Computed values

Crystal	Symmetry	Case	Theory	Remark	net magnetization [μ_B/atom]	measured
trimanganese silicide	No. 223	-	r2SCAN-L	-	0.7	-
L12 Fe3Pt	Pm-3m	-	r2SCAN+SOC	-	2.3	saturation moment per atom 2.2 μB (Cu3Au (L1_2) type, ordered, extrapolated to 0 K, magnetization)
MnNi2	No. 227	-	r2SCAN+rVV10	not the ground state	1.7	-
Au2CoCuSn2	No. 71	-	AM05	not the ground state	0.1	-
Ir3O8W	No. 71	-	MS-B86bl	-	0.0	-
CoLaNiP2	No. 119	-1% (001) biaxial strain	DFT-PBEsol	-	0.2	-
Fe2NiW	No. 123	-	SCAN	-	0.5	-
As2Ba2CuNi	No. 187	in the Ba2NiAuAs2 lattice	DFT-r2SCAN	-	0.1	-
CoRh2Ir	I-4m2	-	rMS-RPBEl	-	0.6	-
Al2CuMo	No. 123	-	DFT-PBEsol	-	0.1	-
Ba2IrNi	No. 160	-	DFT (LDA)	-	0.0	-
MnRuTi2	No. 225	-	DFT-PBEsol	-	0.1	-